[B2GP-PLYP-D3(BJ)//ωB97X-D3(BJ)] dissociative electron attachment to gas-phase BiBr3 yielding Br⁻ and BiBr2 (remark: not checked against measurements): thermochemical threshold at 0 K = -0.68 eV
[rev-vdW-DF2] W(100) with one W atom 1.5 Å below the surface replaced by Ru: perpendicular height of ruthenium measured from the outermost atoms of the clean surface = -1.41 Å, displacement Δr of Ru from its nominal lattice site = 0.16 Å, closest ruthenium–tungsten contact distance = 2.50 Å, Bader net atomic charge Q(Ru) = -0.64 e, maximum relaxation distance of any host atom = 0.11 Å
[CCSD(T)//PBE0-D3(BJ)] gas-phase reaction CH3CH(CH3)NCCH2 → CH3CHCH2 + CH2CNH (remark: not checked against measurements): heat of reaction, ΔH, at 298 K = 83.2 kJ mol⁻¹
[rev-vdW-DF2//PBE0-D3(BJ)] gas-phase reaction Al2Cl6 → 2 AlCl3 (remark: not checked against measurements): 298 K dissociation enthalpy = 116.6 kJ mol⁻¹
[HSE06 (partly with r²SCAN force constants) + T-matrix and Boltzmann transport] 2H-AlN, iron in an interstitial position, q = +1, S = 3/2, without phonon–carrier scattering, n_def = 1×10²⁰ cm⁻³ (remark: the same calculation in r2SCAN missed its lab check on dopants that give free carriers; the defect's scattering is probably a little low; leaves out scattering by the defect's spin or reorientation): mean phonon relaxation rate due to defect scattering at 2 THz = 0.79 ns⁻¹, mean phonon relaxation rate due to defect scattering at 3 THz = 5.5 ns⁻¹, mean phonon relaxation rate due to defect scattering at 4 THz = 32 ns⁻¹, mean phonon relaxation rate due to defect scattering at 6 THz = 190 ns⁻¹, mean phonon relaxation rate due to defect scattering at 8 THz = 120 ns⁻¹, mean phonon relaxation rate due to defect scattering at 12 THz = 140 ns⁻¹
[CCSD(T)//PBE0-D3(BJ)] the gas-phase reaction Zn(OEt)2 → ZnH(OEt) + MeCHO (remark: not checked against measurements): ΔH‡ (298 K), one step = 142.3 kJ mol⁻¹
[r²SCAN molecular dynamics] Si (Fd-3m), recoiling Si atom, bonded to 4 Si, 144-atom cell at 0 K, kicked along [0.78 0.26 1], 25° from pointing at a bonded neighbour, on a line that passes 0.9 Å from the Si atom 3.7 Å ahead, one trajectory after a recoil of 20.6 eV: potential energy relative to the perfect crystal at 37.51 fs = 10.33 eV, potential energy relative to the perfect crystal at 55.03 fs = 14.62 eV, potential energy relative to the perfect crystal at 81.7 fs = 17.11 eV
[r²SCAN-D4//ωB97X-D3(BJ)] reaction SiF3Cl(g) + e⁻ → SiF3⁺(g) + Cl(g) + 2e⁻ (remark: not checked against measurements): thermochemical threshold at 0 K = 14.17 eV